First-principles data

When the reaction AlH3(N(CH3)3)* → AlH2(N(CH3)3)* + H* on Al-terminated Al3Ta(110) precovered with 17.2 Al per nm² (1.4 nm² cell) is calculated with r2SCAN+rVV10//rev-vdW-DF2 (remark: the same calculation in rev-vdW-DF2 missed its lab check on clean surfaces' barriers), the activation energy from the adsorbed reactant is 0.32 eV and the apparent activation energy relative to the gas-phase reactant is -0.71 eV.
When gaseous Mo(NH2)3 (name: triamidomolybdenum) is calculated with binary-encounter-Bethe (BEB) theory on G0W0 levels//ωB97X-D3(BJ) (remark: not checked against measurements), the total ionization cross section at an incident electron energy of 70 eV is 15.5 Å², the total ionization cross section at an incident electron energy of 100 eV is 15.0 Å², the total ionization cross section at an incident electron energy of 200 eV is 12.0 Å², the total ionization cross section at an incident electron energy of 500 eV is 7.04 Å² and the total ionization cross section at an incident electron energy of 1000 eV is 4.27 Å².
When a Li–Y defect pair (Li_i–Y_Hf) in monoclinic HfO2 (charge +1, spin 1/2, about C1 symmetry, nucleus: Hf with 7 O at 2.04 to 2.20 Å, 2.1 Å from the atom with the most spin) is calculated with DD-PBE0 on HSE06 geometries (remark: a lower, rearranged state exists), the integrated spin magnetization in the atom's Voronoi volume is -0.017 electrons.
When the reaction C2H5* → C2H4* + H* on Si-terminated NiSi2(111) precovered with 15.6 Si per nm² (1.15 nm² cell) is calculated with RPBE//rev-vdW-DF2 (remark: the barrier may be too high, as the path starts above the reactants' lowest state; the surface itself rearranges), the E_TS(covered) − E_TS(clean), both relative to the gas phase is 0.42 eV.
We ran PBEsol ΔSCF on r2SCAN+rVV10 geometries on an N atom (bonded to H and 2 C, and to Zr of the surface) of intact adsorbed HNMe2 on bare (-111) surface of monoclinic ZrO2 (coverage 0.75 per nm²) (remark: its lab check passed, but had no case like this) and found that its BE(N 1s) relative to E_vac of the surface prior to adsorption (single-line experimental calibration) is 405.12 eV.
When Fe migration by the vacancy mechanism in TaC (Fm-3m) (on Ta's site, paired with a vacancy of Ta) is calculated with optB86b-vdW on r2SCAN geometries (remark: not checked against measurements; activation energies built on it missed their lab check), the 3D migration barrier is 4.30 eV and the maximum saddle-point energy of the dopant-moving jumps, with the lowest dopant–vacancy pair as zero is 1.61 eV.
When an O atom (bonded to 2 In, 1 Ga and 1 Zn at 1.88 to 2.39 Å) in amorphous In-Ga-Zn oxide (In:Ga:Zn = 5:1:6) (defect-free, quenched sample 5) is calculated with r2SCAN with semicore states (remark: such values missed their lab check; a learned potential made the glass; the sign means little, as η is near 1), the ¹⁷O QCC (C_Q) is 1.87 MHz.
When Cu on Sn's site in Zn2SnO4 (P4122) is calculated with r2SCAN (remark: this charge state isn't settled), the shortest Cu–O separation, defect charge -2 is 1.97 Å and the displacement of Cu from the lattice site in charge state -2 is 0.03 Å.
We ran HSE06 on r2SCAN geometries on an O atom (bonded to 4 In; 2.72 Å from the defect) at an O vacancy holding two H (charge 0; as two H on metals; the missing O was bonded to 3 In; nearest metals In at 1.8 Å, In at 2.3 Å, In at 2.4 Å, In at 3.1 Å and In at 3.3 Å) in amorphous ternary oxide containing indium and zinc in a mole ratio of 5 to 1 (remark: such values missed their lab check; a learned potential made the glass; the sign means little, as η is near 1) and found that its ¹⁷O QCC (C_Q) is 2.45 MHz.
When a Zn substitutional on Al in Ni2Al3 (P-3m1) (the lowest of the inequivalent sites) is calculated with r2SCAN (remark: not checked against measurements), the heat of solution of zinc (references: bulk Zn and bulk Al) is 0.84 eV.
We ran BEEF-vdW on rescaled rev-vdW-DF2 geometries on H in place of one Ir atom 1.8 Å below the Ir(100) surface (H sits at the side of the vacancy, whose formation is included) (remark: the same calculation in rev-vdW-DF2 missed its lab check on pure metals; the real surface reconstructs, unlike this one; metastable, as the impurity lies lower away from the site) and found that its ΔE_sub for H replacing Ir, gas-phase ½ H2 and solid Ir references is 1.94 eV and its segregation energy E_seg with respect to the same type of site at a depth of 3.8 Å (negative if this site is favoured) is -0.26 eV.
When a Li–Ca defect pair (Li_i–Ca_Ga) in wurtzite GaN (charge +1, spin 1/2, about Cs symmetry, nucleus: N with 4 Ga at 1.92 to 1.95 Å, 2.81 Å from the atom with the most spin, mean of 2 alike) is calculated with HSE06, the isotropic part of the nitrogen-14 hyperfine tensor is 4.43 MHz, the axial part b of the ¹⁴N hyperfine interaction (A∥ = a_iso + 2b) is 3.46 MHz, the ¹⁴N nuclear quadrupole coupling constant is 0.25 MHz, the asymmetry parameter η is 0.47, the integrated spin magnetization in the atom's Voronoi volume is 0.060 electrons and the s-projected spin magnetization within the atom's PAW sphere is 0.002 electrons.